Calculated properties

Q: What does r2SCAN+rVV10//rev-vdW-DF2 give for the MoF$_5$ adsorbate on a tetragonal MoSi$_2$(112) slab with Si termination and a pre-existing F adlayer of 9.7 atoms nm⁻² (1.24 nm² cell) (remark: the same calculation in rev-vdW-DF2 missed its lab check on clean surfaces; the surface itself rearranges; the layer rearranges into a higher form than its reference, and a lower one may exist; an adsorbed state may be short-lived; it may split as it lands; may include a further rebuilding of the surface)?
A: The adsorbate binding energy (negative = attractive) is -1.15 eV and the adsorption energy relative to that on the clean surface (positive = destabilized) is 2.26 eV.

Task: estimate the RPA+rSE@PBEsol//r2SCAN+rVV10 result for AlCl3 adsorbed on diamond(111), with one H on each top C atom (coverage 1.14 per nm², intact) (remark: not checked against measurements; counts from the monomer, though the vapour can be largely dimers).
Answer: electronic adsorption energy ΔE$_{ads}$, exothermic negative -0.43 eV

Task: estimate the r2SCAN+rVV10 result for clean amorphous InGaZnO$_4$ with adsorbed F$_2$ (coverage 0.86 per nm², intact) (remark: not checked against measurements; one small patch, and a learned potential made the glass; at best metastable, as a reacted form is lower in r2SCAN+rVV10).
Answer: electronic adsorption energy ΔE$_{ads}$, exothermic negative -0.21 eV

Q: What does RPBE-D3//r2SCAN+rVV10 give for S adsorbed on Si(100)-(2×1):H, one H per dimer atom (coverage 0.85 per nm²) (remark: not checked against measurements; a bond of the surface opens)?
A: The electronic adsorption energy ΔE$_{ads}$, exothermic negative is -4.31 eV.